LAK with a full core hole on r²SCAN geometries gives an O atom (neighbours Zn at 1.93 Å (which has 5 O), Zn at 1.95 Å (5 O), Ga at 1.98 Å (5 O), Zn at 2.36 Å (5 O)) in amorphous InGaZnO4 of low density (5.53 g/cm³) (defect-free, quenched sample 5, 1 eV broadening, energy scale calibrated to ZnO's measured peak) (remark: not checked against measurements; a learned potential made the glass) an O K-edge absorption cross section at the 1st of 3 peaks of 1.01 Mb, a X-ray absorption cross-section σ at the 2nd of 3 O K-edge peaks of 0.64 Mb and a maximum cross-section of the 3rd of 3 peaks in the O K-edge absorption spectrum of 0.71 Mb.
r²SCAN with half a core hole predicts that an O atom (neighbours Ga at 1.82 Å (which has 4 O), Zn at 1.95 Å (4 O), Ga at 2.01 Å (4 O); 2.88 Å from the defect) at an O vacancy (charge 0; the missing O was bonded to 3 Ga; nearest metals Ga at 1.5 Å, Ga at 1.5 Å, Ga at 2.0 Å, Ga at 3.2 Å and Zn at 3.3 Å) in amorphous Ga-Zn-O with Ga:Zn = 5:1 (1 eV broadening, energy scale calibrated to ZnO's measured peak) (remark: not checked against measurements; a learned potential made the glass) has an O K-edge absorption cross section at the 1st of 2 peaks of 1.36 Mb and a X-ray absorption cross-section σ at the 2nd of 2 O K-edge peaks of 0.91 Mb.